| crystal | case | method | remark | result |
|---|---|---|---|---|
| amorphous InGaZnO_x (In/Ga/Zn molar ratio 3/1/2) | In atom (bonded to 5 O; 2.76 Å from the defect) at interstitial H (charge -1; as a hydroxyl; nearest metals Zn at 2.6 Å, In at 2.8 Å, Ga at 2.8 Å, In at 2.8 Å and Zn at 2.9 Å) | DFT-r2SCAN | not checked against measurements; a learned potential made the glass; it may ionize in a larger cell; metals trap two of the electrons, and in HSE06 such forms are almost never as stable as charge +1; without the cell's charged background, about 0.2 eV higher per unit of positive charge; with the core hole its sign may differ | initial-state In 1s core-level binding energy shift relative to the In average in the defect-free film 0.05 eV; In 1s BE shift (initial state only, same atom, defective minus pristine) -0.01 eV |
| amorphous indium gallium oxide with an atomic In:Ga ratio of 2:1 | In atom (bonded to 6 O; to 5 O without the defect; 3.99 Å from the defect) at interstitial H (charge -1; as H on metal; nearest metals In at 1.8 Å, In at 2.0 Å, Ga at 2.4 Å, Ga at 3.3 Å and Ga at 3.6 Å) | DFT-r2SCAN | not checked against measurements; a learned potential made the glass; usually not the lowest form at this charge; without the cell's charged background, about 0.2 eV higher per unit of positive charge; with the core hole its sign may differ | initial-state In 1s core-level binding energy shift relative to the In average in the defect-free film 0.27 eV; In 1s BE shift (initial state only, same atom, defective minus pristine) -0.13 eV |
| amorphous indium zinc oxide with an atomic In:Zn ratio of 1:3 | In atom (bonded to 5 O; 3.13 Å from the defect) at an O vacancy holding one H (charge -1; as H on metal; the missing O was bonded to 1 In and 3 Zn; nearest metals Zn at 1.9 Å, Zn at 2.0 Å, Zn at 2.1 Å, In at 2.2 Å and Zn at 3.1 Å) | DFT-r2SCAN | not checked against measurements; a learned potential made the glass; it may ionize in a larger cell; metals trap two of the electrons, and in HSE06 such forms are almost never as stable as charge +1; without the cell's charged background, about 0.2 eV higher per unit of positive charge; with the core hole its sign may differ | initial-state In 1s core-level binding energy shift relative to the In average in the defect-free film 0.20 eV; In 1s BE shift (initial state only, same atom, defective minus pristine) -0.03 eV |
| amorphous indium zinc oxide with an atomic In:Zn ratio of 5:1 | In atom (bonded to 4 O; 3.16 Å from the defect) at two interstitial H from a split H2 (charge 0; as one H on metal and a hydroxyl; the metals nearest to either H are In at 1.8 Å, Zn at 2.3 Å, Zn at 2.4 Å, In at 2.8 Å and In at 2.8 Å) | DFT-r2SCAN | not checked against measurements; a learned potential made the glass; with the core hole its sign may differ | initial-state In 1s core-level binding energy shift relative to the In average in the defect-free film 0.09 eV; In 1s BE shift (initial state only, same atom, defective minus pristine) -0.07 eV |
| amorphous InGaZnO_x (In/Ga/Zn molar ratio 2/1/1) | In atom (with a share of the trapped electrons; neighbours O at 2.19, 2.25, 2.25, 2.31 and 2.32 Å; nearest metal In at 2.85 Å; 3.73 Å from the defect) at an O vacancy holding one H (charge -1; as H on metal; the missing O was bonded to 1 In and 2 Ga; nearest metals Ga at 1.9 Å, Ga at 2.0 Å, In at 2.3 Å, In at 3.0 Å and Zn at 3.5 Å) | DFT-r2SCAN | not checked against measurements; a learned potential made the glass; it may ionize in a larger cell; metals trap two of the electrons, and in HSE06 such forms are almost never as stable as charge +1; without the cell's charged background, about 0.2 eV higher per unit of positive charge; with the core hole its sign may differ | initial-state In 1s core-level binding energy shift relative to the In average in the defect-free film 0.12 eV; In 1s BE shift (initial state only, same atom, defective minus pristine) -0.31 eV |
| amorphous In-Ga-Zn oxide (In:Ga:Zn = 2:1:2) | In atom (bonded to 5 O; 3.41 Å from the defect) at an O vacancy (charge 0; the missing O was bonded to 2 Ga and 1 Zn; nearest metals Ga at 1.3 Å, Zn at 1.9 Å, Ga at 2.7 Å, Zn at 2.8 Å and In at 3.4 Å) | DFT-r2SCAN | not checked against measurements; a learned potential made the glass; includes a lasting rearrangement of the glass; with the core hole its sign may differ | initial-state In 1s core-level binding energy shift relative to the In average in the defect-free film 0.01 eV; In 1s BE shift (initial state only, same atom, defective minus pristine) -0.10 eV |
| amorphous InGaZnO_x (In/Ga/Zn molar ratio 10/1/1) | In atom (bonded to 5 O; 3.38 Å from the defect) at interstitial H (charge -1; as a hydroxyl; nearest metals In at 2.6 Å, In at 2.6 Å, In at 2.8 Å, In at 2.9 Å and Zn at 2.9 Å) | DFT-r2SCAN | not checked against measurements; a learned potential made the glass; metals trap two of the electrons, and in HSE06 such forms are almost never as stable as charge +1; includes a lasting rearrangement of the glass; without the cell's charged background, about 0.2 eV higher per unit of positive charge; with the core hole its sign may differ | initial-state In 1s core-level binding energy shift relative to the In average in the defect-free film -0.07 eV; In 1s BE shift (initial state only, same atom, defective minus pristine) -0.05 eV |
| amorphous InGaZnO_x (In/Ga/Zn molar ratio 5/1/3) | In atom (bonded to 6 O; 2.60 Å from the defect) at an O vacancy holding two H (charge +2; as one H on metal and a hydroxyl; the missing O was bonded to 2 In and 2 Zn; nearest metals In at 1.9 Å, Zn at 2.1 Å, Zn at 2.2 Å, In at 2.6 Å and Zn at 3.7 Å) | DFT-r2SCAN | not checked against measurements; a learned potential made the glass; without the cell's charged background, about 0.2 eV higher per unit of positive charge; with the core hole its sign may differ | initial-state In 1s core-level binding energy shift relative to the In average in the defect-free film 0.05 eV; In 1s BE shift (initial state only, same atom, defective minus pristine) 0.26 eV |
| amorphous indium gallium oxide with an atomic In:Ga ratio of 3:1 | In atom (bonded to 6 O; 3.24 Å from the defect) at interstitial H (charge -1; as H on metal; nearest metals In at 1.9 Å, In at 2.0 Å, Ga at 2.7 Å, In at 3.2 Å and In at 3.2 Å) | DFT-r2SCAN | not checked against measurements; a learned potential made the glass; usually not the lowest form at this charge; includes a lasting rearrangement of the glass; without the cell's charged background, about 0.2 eV higher per unit of positive charge; with the core hole its sign may differ | initial-state In 1s core-level binding energy shift relative to the In average in the defect-free film -0.19 eV; In 1s BE shift (initial state only, same atom, defective minus pristine) 0.19 eV |
| amorphous indium zinc oxide with an atomic In:Zn ratio of 2:1 | In atom (bonded to 5 O; 3.71 Å from the defect) at an O vacancy holding one H (charge +1; as H on metal; the missing O was bonded to 4 In; nearest metals In at 1.9 Å, In at 2.1 Å, In at 2.4 Å, In at 2.6 Å and In at 3.3 Å) | DFT-r2SCAN | not checked against measurements; a learned potential made the glass; without the cell's charged background, about 0.2 eV higher per unit of positive charge; with the core hole its sign may differ | initial-state In 1s core-level binding energy shift relative to the In average in the defect-free film -0.10 eV; In 1s BE shift (initial state only, same atom, defective minus pristine) 0.07 eV |
| underdense amorphous InGaZnO4 of density 5.24 g/cm³ | In atom (bonded to 5 O; 3.56 Å from the defect) at an O vacancy with one H 4.2 Å away (charge -1; as H on metal; the missing O was bonded to 2 In and 1 Zn; the metals nearest to the vacant site are In at 1.6 Å, In at 1.8 Å, Zn at 2.2 Å, Zn at 2.6 Å and In at 3.4 Å) | DFT-r2SCAN | not checked against measurements; a learned potential made the glass; metals trap two of the electrons, and in HSE06 such forms are almost never as stable as charge +1; without the cell's charged background, about 0.2 eV higher per unit of positive charge; with the core hole its sign may differ | initial-state In 1s core-level binding energy shift relative to the In average in the defect-free film 0.19 eV; In 1s BE shift (initial state only, same atom, defective minus pristine) -0.07 eV |
| amorphous In-Ga-Zn oxide (In:Ga:Zn = 3:2:1) | In atom (with a share of the trapped electrons; neighbours O at 2.14, 2.19, 2.20 and 2.29 Å; nearest metal Ga at 2.58 Å; 1.57 Å from the defect) at an O vacancy (charge 0; the missing O was bonded to 1 In, 2 Ga and 1 Zn; nearest metals In at 1.6 Å, Ga at 1.6 Å, Ga at 2.7 Å, Zn at 3.1 Å and Ga at 3.2 Å) | DFT-r2SCAN | not checked against measurements; a learned potential made the glass; the structure isn't a minimum in HSE06; with the core hole its sign may differ | initial-state In 1s core-level binding energy shift relative to the In average in the defect-free film 0.12 eV; In 1s BE shift (initial state only, same atom, defective minus pristine) 0.15 eV |
| amorphous In-Zn oxide (In:Zn = 1:2) | In atom (bonded to 6 O; to 5 O without the defect; 2.66 Å from the defect) at interstitial H (charge +1; as a hydroxyl; nearest metals Zn at 2.3 Å, Zn at 2.5 Å, In at 2.7 Å, In at 2.7 Å and In at 2.7 Å) | DFT-r2SCAN | not checked against measurements; a learned potential made the glass; without the cell's charged background, about 0.2 eV higher per unit of positive charge; with the core hole its sign may differ | initial-state In 1s core-level binding energy shift relative to the In average in the defect-free film -0.20 eV; In 1s BE shift (initial state only, same atom, defective minus pristine) 0.18 eV |
| amorphous InGaZnO_x (In/Ga/Zn molar ratio 3/1/1) | In atom (bonded to 5 O; 3.04 Å from the defect) at an O vacancy holding two H (charge 0; as two H on metals; the missing O was bonded to 3 In and 1 Zn; nearest metals In at 2.1 Å, In at 2.1 Å, Zn at 2.3 Å, In at 2.5 Å and Zn at 2.9 Å) | DFT-r2SCAN | not checked against measurements; a learned potential made the glass; with the core hole its sign may differ | initial-state In 1s core-level binding energy shift relative to the In average in the defect-free film 0.31 eV; In 1s BE shift (initial state only, same atom, defective minus pristine) -0.09 eV |
| amorphous InGaZnO_x (In/Ga/Zn molar ratio 2/1/3) | In atom (bonded to 5 O; to 6 O without the defect; 2.16 Å from the defect) at an O vacancy (charge +2; the missing O was bonded to 3 In and 1 Zn; nearest metals Zn at 2.1 Å, In at 2.2 Å, In at 2.4 Å, In at 2.6 Å and In at 3.5 Å) | DFT-r2SCAN | not checked against measurements; a learned potential made the glass; includes a lasting rearrangement of the glass; without the cell's charged background, about 0.2 eV higher per unit of positive charge; with the core hole its sign may differ | initial-state In 1s core-level binding energy shift relative to the In average in the defect-free film 0.07 eV; In 1s BE shift (initial state only, same atom, defective minus pristine) 0.41 eV |
| amorphous indium gallium oxide with an atomic In:Ga ratio of 1:2 | In atom (bonded to 6 O; 3.02 Å from the defect) at interstitial H (charge +1; as a hydroxyl; nearest metals Ga at 2.4 Å, In at 2.6 Å, In at 2.7 Å, In at 3.0 Å and Ga at 3.1 Å) | DFT-r2SCAN | not checked against measurements; a learned potential made the glass; without the cell's charged background, about 0.2 eV higher per unit of positive charge; with the core hole its sign may differ | initial-state In 1s core-level binding energy shift relative to the In average in the defect-free film -0.42 eV; In 1s BE shift (initial state only, same atom, defective minus pristine) -0.14 eV |
| amorphous In2O3 | In atom (bonded to 5 O; to 4 O without the defect; 2.84 Å from the defect) at interstitial H (charge -1; as a hydroxyl; nearest metals In at 2.6 Å, In at 2.7 Å, In at 2.8 Å, In at 2.8 Å and In at 2.9 Å) | DFT-r2SCAN | not checked against measurements; a learned potential made the glass; metals trap two of the electrons, and in HSE06 such forms are almost never as stable as charge +1; includes a lasting rearrangement of the glass; without the cell's charged background, about 0.2 eV higher per unit of positive charge; with the core hole its sign may differ | initial-state In 1s core-level binding energy shift relative to the In average in the defect-free film -0.20 eV; In 1s BE shift (initial state only, same atom, defective minus pristine) -0.22 eV |
| amorphous indium gallium oxide with an atomic In:Ga ratio of 1:1 | In atom (bonded to 5 O; 3.84 Å from the defect) at an O vacancy (charge +2; the missing O was bonded to 1 In and 2 Ga; nearest metals Ga at 1.8 Å, Ga at 2.3 Å, In at 2.5 Å, In at 3.1 Å and In at 3.4 Å) | DFT-r2SCAN | not checked against measurements; a learned potential made the glass; without the cell's charged background, about 0.2 eV higher per unit of positive charge; with the core hole its sign may differ | initial-state In 1s core-level binding energy shift relative to the In average in the defect-free film 0.14 eV; In 1s BE shift (initial state only, same atom, defective minus pristine) 0.10 eV |
| amorphous InGaZnO_x (In/Ga/Zn molar ratio 1/3/2) | In atom (with a share of the trapped electrons; neighbours O at 2.16, 2.25, 2.27 and 2.28 Å; nearest metal Zn at 2.72 Å; 1.8 Å from the defect) at an O vacancy (charge 0; the missing O was bonded to 2 In and 2 Zn; nearest metals Zn at 1.4 Å, In at 1.8 Å, Zn at 2.3 Å, In at 3.1 Å and Zn at 3.2 Å) | DFT-r2SCAN | not checked against measurements; a learned potential made the glass; with the core hole its sign may differ | initial-state In 1s core-level binding energy shift relative to the In average in the defect-free film 0.28 eV; In 1s BE shift (initial state only, same atom, defective minus pristine) 0.13 eV |
| amorphous InGaZnO_x (In/Ga/Zn molar ratio 4/1/1) | In atom (neighbours O at 2.07, 2.08, 2.13, 2.14 and 2.25 Å; nearest metal Ga at 3.16 Å), quenched structure 6, no defects | DFT-r2SCAN | not checked against measurements; a learned potential made the glass | initial-state In 1s core-level binding energy shift relative to the In average in the defect-free film 0.06 eV |
| amorphous InGaZnO_x (In/Ga/Zn molar ratio 1/1/2) | In atom (bonded to 5 O; 3.61 Å from the defect) at interstitial H (charge -1; as H on metal; nearest metals Ga at 1.7 Å, In at 1.9 Å, Zn at 2.8 Å, Zn at 2.9 Å and Zn at 3.2 Å) | DFT-r2SCAN | not checked against measurements; a learned potential made the glass; usually not the lowest form at this charge; without the cell's charged background, about 0.2 eV higher per unit of positive charge; with the core hole its sign may differ | initial-state In 1s core-level binding energy shift relative to the In average in the defect-free film -0.05 eV; In 1s BE shift (initial state only, same atom, defective minus pristine) -0.03 eV |
| amorphous InGaZnO_x (In/Ga/Zn molar ratio 1/4/1) | In atom (bonded to 5 O; to 4 O without the defect; 3.35 Å from the defect) at an O vacancy with one H 3.1 Å away (charge -1; as H on metal; the missing O was bonded to 3 Ga; the metals nearest to the vacant site are Ga at 1.6 Å, Ga at 2.3 Å, Ga at 2.6 Å, Ga at 3.0 Å and Zn at 3.2 Å) | DFT-r2SCAN | not checked against measurements; a learned potential made the glass; it may ionize in a larger cell; metals trap two of the electrons, and in HSE06 such forms are almost never as stable as charge +1; includes a lasting rearrangement of the glass; without the cell's charged background, about 0.2 eV higher per unit of positive charge; with the core hole its sign may differ | initial-state In 1s core-level binding energy shift relative to the In average in the defect-free film 0.16 eV; In 1s BE shift (initial state only, same atom, defective minus pristine) -0.25 eV |
| amorphous In-Zn oxide (In:Zn = 1:5) | In atom (bonded to 5 O; 3.45 Å from the defect) at an O vacancy (charge +2; the missing O was bonded to 1 In and 3 Zn; nearest metals Zn at 2.2 Å, In at 2.3 Å, Zn at 2.3 Å, Zn at 2.5 Å and Zn at 3.3 Å) | DFT-r2SCAN | not checked against measurements; a learned potential made the glass; without the cell's charged background, about 0.2 eV higher per unit of positive charge; with the core hole its sign may differ | initial-state In 1s core-level binding energy shift relative to the In average in the defect-free film -0.06 eV; In 1s BE shift (initial state only, same atom, defective minus pristine) -0.16 eV |
| amorphous InGaZnO_x (In/Ga/Zn molar ratio 1/3/6) | In atom (bonded to 5 O; to 6 O without the defect; 2.45 Å from the defect) at an O vacancy holding one H (charge -1; as H on metal; the missing O was bonded to 3 In and 1 Zn; nearest metals In at 2.1 Å, Zn at 2.3 Å, In at 2.4 Å, In at 2.4 Å and In at 3.1 Å) | DFT-r2SCAN | not checked against measurements; a learned potential made the glass; it may ionize in a larger cell; metals trap two of the electrons, and in HSE06 such forms are almost never as stable as charge +1; without the cell's charged background, about 0.2 eV higher per unit of positive charge; with the core hole its sign may differ | initial-state In 1s core-level binding energy shift relative to the In average in the defect-free film 0.01 eV; In 1s BE shift (initial state only, same atom, defective minus pristine) -0.01 eV |